Calculated properties

| Crystal | Space group | System | Theory | Remark | Result |
|---|---|---|---|---|---|
| MgPd3P | - | (010)-cut slab, approximately 8 Å thick, indexed in the unit cell of the ordered structure | HSE06 | - | calculated VBM–CBM gap 0.0 eV |
| TiMo3Se7Te | P1, No. 1 | Mo(Se) (q = 0) center (site 2 of 7), 24-atom simulation cell, with respect to the elemental phases | rVV10 | doubtful: the cells may differ in a second way, such as a distortion that only some of them made, so their differences needn't come from the stated change | formation energy E_f 3.7 eV |
| Al2SiTe | I-42d, No. 122 | Ge(Al) center, 1/16 substitution | GGA-PBEsol | - | calculated gap between the highest occupied and lowest unoccupied levels 0.000 eV |
| CoCu | R-3m, No. 166 | - | HSE06 | - | largest on-site spin moment 1.972 μ_B |
| Rb2PdCl3I | Amm2 | neutral Rb interstitial, 28-atom cell | HSE06 | - | calculated gap between the highest occupied and lowest unoccupied levels 0.000 eV |
| In2Ga14AsP15 | Pm, No. 6 | - | GW (G₀W₀@r²SCAN) | - | calculated largest gap near EF 2.126 eV; calculated gap between the highest occupied and lowest unoccupied levels 2.126 eV |
| Fe4PdPtB4 | P4/m, No. 83 | - | LDA | - | density of electronic states g(E) within roughly 0.4 eV on either side of the Fermi level 0.804 states/eV per atom; spin polarization P close to the Fermi level -29.48 %; largest on-site spin moment 1.870 μ_B |
| (010)-oriented WIrRh surface | P21/m, No. 11 | d_slab = 8.7 Å | r²SCAN+SOC | doubtful: it includes the strain energy of another functional's geometry | surface energy per unit area 2.7 J/m² |
| BaCaAs2 | P-6m2, No. 187 | Ge(As) center, 1/16 substitution | HSE06 | doubtful: it includes the strain energy of another functional's geometry | ΔE_sub 1.9 eV |
| Rb4K2Fe2O5 | Cm | In substituting for Fe (site 1 of 2), 1 in 4 | r²SCAN | - | a 7.131 Å; unit-cell parameter b 11.49 Å; cell length c 6.996 Å; doped-site bond distance d_avg, averaged over the 3 nearest neighbours 2.117 Å; atomic volume change ΔΩ/Ω0 2.197 % |
| ZrPtSi | P63mc | (10-10) surface, 14.6 Å film | HSE06 | - | density of electronic states g(E) within roughly 0.2 eV on either side of the Fermi level 0.307 states/eV per atom |
| ZrSnSe4 | I-4, No. 82 | Sb(Sn) center, 1/5 substitution | r²SCAN+D3(BJ)-ATM | - | total magnetization of the cell 0.993 μ_B; largest on-site spin moment 0.099 μ_B |